* Nb4Ru in R-3m, (02-21) slab: r²SCAN surface formation energy 2.7 J m-2
* Co7Pt in Fm-3m, (211) slab: r²SCAN surface formation energy 2.4 J m-2
* BaSb2 in P21/m, (013) slab: r2SCAN+rVV10 surface formation energy 0.6 J m-2
* LaAg2Bi2 in P4/nmm, (103) slab: r2SCAN+rVV10 (remark: perhaps lowered by a distortion) surface formation energy 0.5 J m-2